Simulation summary

Formula	Space group	Functional	Result
HfNb2Fe	Cmcm	DFT (r2SCAN)	Hf 5d partial density of states at the Fermi level per eV per Hf atom 0.87; Nb 4d partial density of states at the Fermi level per eV per Nb atom 0.79; Fe 3d partial density of states at the Fermi level per eV per Fe atom 0.68
RhAuSb4	P21/c, monoclinic	DFT (r2SCAN)	Rh 4d partial density of states at the Fermi level per eV per Rh atom 0.11; Au 5d partial density of states at the Fermi level per eV per Au atom 0.040; Sb 5s partial density of states at the Fermi level per eV per Sb atom 0.020; Sb 5p partial density of states at the Fermi level per eV per Sb atom 0.23
Y2NbPt4Ge3	P-4m2	DFT (r2SCAN)	Y 4d partial density of states at the Fermi level per eV per Y atom 0.71; Nb 4d partial density of states at the Fermi level per eV per Nb atom 0.62; Pt 5d partial density of states at the Fermi level per eV per Pt atom 0.47; Ge 4s partial density of states at the Fermi level per eV per Ge atom 0.021; Ge 4p partial density of states at the Fermi level per eV per Ge atom 0.31
Zr6Ti12O	R-3m, rhombohedral	DFT (r2SCAN)	Zr 4d partial density of states at the Fermi level per eV per Zr atom 0.72; Ti 3d partial density of states at the Fermi level per eV per Ti atom 0.89; O 2p partial density of states at the Fermi level per eV per O atom 0.017
Zr4InSbN2	P-6m2	DFT (r2SCAN)	Zr 4d partial density of states at the Fermi level per eV per Zr atom 0.80; In 5s partial density of states at the Fermi level per eV per In atom 0.039; In 5p partial density of states at the Fermi level per eV per In atom 0.30; Sb 5s partial density of states at the Fermi level per eV per Sb atom 0.019; Sb 5p partial density of states at the Fermi level per eV per Sb atom 0.27; N 2p partial density of states at the Fermi level per eV per N atom 0.070
SrPd6As2	P4/mmm	DFT (r2SCAN)	Sr 4d partial density of states at the Fermi level per eV per Sr atom 0.36; Pd 4d partial density of states at the Fermi level per eV per Pd atom 0.54; As 4s partial density of states at the Fermi level per eV per As atom 0.065; As 4p partial density of states at the Fermi level per eV per As atom 0.57
WRh5Pt2	I4/mmm, tetragonal	DFT (r2SCAN)	W 5d partial density of states at the Fermi level per eV per W atom 0.21; Rh 4d partial density of states at the Fermi level per eV per Rh atom 0.66; Pt 5d partial density of states at the Fermi level per eV per Pt atom 0.55
Y4Si3	I-43d, cubic	DFT (r2SCAN)	Y 4d partial density of states at the Fermi level per eV per Y atom 0.10; Si 3p partial density of states at the Fermi level per eV per Si atom 0.007
MnGaCr4S8	F-43m, cubic	DFT (r2SCAN)	Mn 3d partial density of states at the Fermi level per eV per Mn atom 0.46; Ga 4s partial density of states at the Fermi level per eV per Ga atom 0.15; Ga 4p partial density of states at the Fermi level per eV per Ga atom 0.18; Cr 3d partial density of states at the Fermi level per eV per Cr atom 0.61; S 3p partial density of states at the Fermi level per eV per S atom 0.12
LaAu2Ga2	P4/nmm, tetragonal	DFT (r2SCAN)	La 5d partial density of states at the Fermi level per eV per La atom 0.99; La 4f partial density of states at the Fermi level per eV per La atom 0.11; Au 5d partial density of states at the Fermi level per eV per Au atom 0.13; Ga 4s partial density of states at the Fermi level per eV per Ga atom 0.053; Ga 4p partial density of states at the Fermi level per eV per Ga atom 0.51
TiNbGeC	P-6m2, hexagonal	DFT (r2SCAN)	Ti 3d partial density of states at the Fermi level per eV per Ti atom 0.90; Nb 4d partial density of states at the Fermi level per eV per Nb atom 1.09; Ge 4s partial density of states at the Fermi level per eV per Ge atom 0.037; Ge 4p partial density of states at the Fermi level per eV per Ge atom 0.30; C 2p partial density of states at the Fermi level per eV per C atom 0.084
Ca2RhAu3Ge4	P-4m2, tetragonal	DFT (r2SCAN)	Ca 3d partial density of states at the Fermi level per eV per Ca atom 0.36; Rh 4d partial density of states at the Fermi level per eV per Rh atom 1.22; Au 5d partial density of states at the Fermi level per eV per Au atom 0.15; Ge 4s partial density of states at the Fermi level per eV per Ge atom 0.077; Ge 4p partial density of states at the Fermi level per eV per Ge atom 0.49
Sr2Nb5O9	P4/mmm, tetragonal	DFT (r2SCAN)	Sr 4d partial density of states at the Fermi level per eV per Sr atom 0.019; Nb 4d partial density of states at the Fermi level per eV per Nb atom 0.39; O 2p partial density of states at the Fermi level per eV per O atom 0.029
NiIr3	C2/m, monoclinic	DFT (r2SCAN)	Ni 3d partial density of states at the Fermi level per eV per Ni atom 1.16; Ir 5d partial density of states at the Fermi level per eV per Ir atom 0.78
LaIrSiN	P4/nmm	DFT (r2SCAN)	La 5d partial density of states at the Fermi level per eV per La atom 0.36; La 4f partial density of states at the Fermi level per eV per La atom 0.071; Ir 5d partial density of states at the Fermi level per eV per Ir atom 0.24; Si 3p partial density of states at the Fermi level per eV per Si atom 0.13; N 2p partial density of states at the Fermi level per eV per N atom 0.12
Cs2Lu7CCl18	R-3, rhombohedral	r2SCAN+rVV10	Lu 5d partial density of states at the Fermi level per eV per Lu atom 1.23; Lu 4f partial density of states at the Fermi level per eV per Lu atom 0.002; C 2p partial density of states at the Fermi level per eV per C atom 0.001; Cl 3p partial density of states at the Fermi level per eV per Cl atom 0.055